First-principles data

crystal, symmetry, case, functional, result
BeZnMgTe₃, No. 169, -, r2SCAN+rVV10, mass per unit volume 4.82 g/cc; E_compound − E_competing phases 35 meV atom⁻¹; E_coh per atom 3.12 eV atom⁻¹
Pt6Si5, P21/m, -, DFT-r2SCAN, rigidity modulus 78 GPa; elastic modulus (E) 206 GPa
thenardite-type cadmium orthosilicate, -, -, an optimally tuned hybrid with spin-orbit coupling, computed E_gap 4.25 eV
TaNb, Cmmm, (010) surface, DFT-r2SCAN, work function 4.14 eV
Ti₁₃Pt₂N₁₂, No. 139, -, DFT-r2SCAN, mass per unit volume 6.92 g/cc; E_compound − E_competing phases 76 meV atom⁻¹; E_coh per atom 6.56 eV atom⁻¹; electronic density of states at the Fermi level N(EF) 0.43 per eV per atom
BiCuTi₃, No. 129, -, DFT-r2SCAN, formation energy -0.16 eV atom⁻¹
V₂MgN₃, No. 8, -, DFT-r2SCAN, formation energy -1.22 eV atom⁻¹
NiCa₂Si₃, No. 70, "(012)-oriented surface, spin polarisation off", DFT-PBEsol, work function 3.03 eV
Sc₈As₃Se₄, No. 12, -, DFT-r2SCAN, V/N 21.2 Å3/atom
Hf17Ge18, P21, -, DFT-PBEsol, formation energy -0.67 eV atom⁻¹
Ti₂HfPdS₆, No. 149, (21̄1̄2)-oriented surface, DFT-r2SCAN, specific surface energy 0.41 J m-2
LiTlBaMgCrO₁₂AsP, No. 147, -, DFT-r2SCAN, V/N 13.1 Å3/atom
Fe3NiSi4, R3, dilute As solute, DFT-r2SCAN, solution energy of As 0.90 eV; solution enthalpy ΔH_sol of As at the solid solubility limit 1.05 eV; ΔV per As atom 3.3 Å³; ΔH_sol(saturation) − ΔH_sol(elemental reference) 0.15 eV
TaMo4Ga, Cmmm, (110) surface, DFT-r2SCAN, specific surface energy 2.68 J m-2
ZnInAl4As5Te, Pc, -, "HSE06 with spin-orbit coupling where it matters, at 300 K", valence-band DOS effective mass md* from HSE06 0.69 m_0
BeCN2, I-42d, -, DFT-HSE06, computed Eg^dir 5.85 eV